We ran N12 on MgSc2Br6 (C2/m) (remark: doubtful: it includes the strain energy of another functional's geometry) and found that its E_form is -1.43 eV/atom.

We ran HSE on the point defect v_As[0] (5-fold site) in cesium magnesium indium arsenide CsMgInAs2 (C2/m) (30-site supercell) and found that its theoretical widest band gap in the vicinity of the Fermi level is 1.040 eV and its theoretical gap between the highest occupied and lowest unoccupied levels is 0.000 eV.

We ran r2SCAN+rVV10 on Bi2In2STe5 (P2/m) and found that its average DOS within approximately ±0.4 eV of the Fermi level is 0.346 states/eV per atom.

We ran GGA-PBEsol on intermetallic Ru2AgCu3(010) surface (Amm2) (film thickness 6.3 Å) and found that its WF is 4.65 eV.

We ran HISS+SOC on Li2BaGeO4(100) surface (I-42m) (film thickness 10.8 Å) and found that its ionization potential (IP) is 7.49 eV.

When the (100) surface of In2GaAs3 (Cmc21) (4.1 Å film) is calculated with GGA-PBEsol, the E_surf is 0.45 J/m2.

When the barium iron tin oxide Ba3Fe2SnO9 (P4/mmm) is calculated with r²SCAN, the average DOS within approximately ±0.4 eV of the Fermi level is 0.123 states/eV per atom and the largest local magnetic moment (spin contribution) is 3.397 μB.

We ran HISS on the (11-20) surface of PtAu3 (P-6m2) (4.2 Å film) (remark: doubtful) and found that its average DOS within approximately ±0.2 eV of the Fermi level is 0.416 states/eV per atom.

We ran r²SCAN on the point defect v_Ta[0] in intermetallic Ta2W2MoRu5 (P2/m) (30-atom cell, μi = μi(pure element)) and found that its E_f is 1.78 eV.

When a freestanding sheet of zinc bismuth fluoride ZnBi2F12 (P-1) (2 monolayers) is calculated with SevenNet-0+D3(BJ) (machine-learned potential), the cleavage energy is 0.02 J/m2.

We ran optPBE-vdW on the point defect Cu_Ir[0] in intermetallic IrCo3Ag3Cu (P-4m2) (32-site supercell) and found that its average DOS within approximately ±0.4 eV of the Fermi level is 1.056 states/eV per atom, its spin polarization near the Fermi level is -65.44 %, its M_tot per cell is 22.04 μB and its largest local magnetic moment (spin contribution) is 1.724 μB.

When ordered Zr0.5Ti1.5Mn (P4/mmm) is calculated with GGA-PBEsol, the bulk modulus K is 145 GPa.

When the point defect Eu_Ba in barium scandium ruthenium oxide Ba2ScRuO6 (Fm-3m) (1 of 6 replaced) is calculated with GGA-PBEsol (remark: not the ground state), the average DOS within approximately ±0.4 eV of the Fermi level is 0.500 states/eV per atom, the spin polarization near the Fermi level is 46.84 %, the M_tot per cell is 14.38 μB and the largest local magnetic moment (spin contribution) is 6.524 μB.

When the (100) surface of PbSn4S5 (I4) (4.6 Å film) is calculated with HSE (remark: doubtful: the cells may differ in a second way, such as a distortion that only some of them made, so their differences needn't come from the stated change), the theoretical E_gap is 1.07 eV.

When W substituting for Mo in Nb3MoRu (C2/c) (1 in 6) is calculated with PET-OMat-S (machine-learned potential), the ΔE_sub is 0.28 eV.

When a neutral Se vacancy in Cd6SSe2Te3 (C222) (24-atom cell) is calculated with LDA, the theoretical widest band gap in the vicinity of the Fermi level is 0.836 eV and the theoretical gap between the highest occupied and lowest unoccupied levels is 0.836 eV.

When BaSrCaTcO6 (I-4) is calculated with GGA-PBEsol, the theoretical density is 5.513 g/cc, the average distance from each atom to its closest neighbor is 2.090 Å, the average bond length from Ba to its 12 closest atoms is 2.921 Å and the average bond length from Sr to its 12 closest atoms is 2.914 Å.

We ran M06 on beta-NaFeO2-type magnesium silicon nitride and found that its theoretical widest band gap in the vicinity of the Fermi level is 6.723 eV and its theoretical gap between the highest occupied and lowest unoccupied levels is 6.723 eV. When it is measured, the band gap is 5.6 eV (X-ray emission and absorption).

We ran HSE on ordered Si0.5Ge0.25Sn0.25(100) surface (P2/m) (20.0 Å thick hydrogen-passivated film) and found that its ionization potential (IP) is 4.39 eV.

We ran r²SCAN on the (110) surface of Zr3TiRh4 (P4/mmm) (6.6 Å film) and found that its average DOS within approximately ±0.2 eV of the Fermi level is 0.615 states/eV per atom.

We ran r2SCAN+SOC on Ag substituting for Pt in PtCu6 (R-3m) (1 in 4) (remark: doubtful: it includes the strain energy of another functional's geometry) and found that its ΔE_sub is 0.95 eV.

We ran GGA-PBEsol on a (010) slab of Tl2Te3 (dithallium tritelluride) (C2/c) (film thickness 9.7 Å) and found that its E_surf is 0.25 J/m2.

When intermetallic VW2Cr3(110) surface (P4/mmm) (film thickness 4.2 Å) is calculated with r²SCAN, the E_surf is 3.39 J/m2.

When intermetallic MoPd3(11-20) surface (R-3m) (film thickness 11.0 Å) is calculated with HSE, the average DOS within approximately ±0.2 eV of the Fermi level is 0.636 states/eV per atom.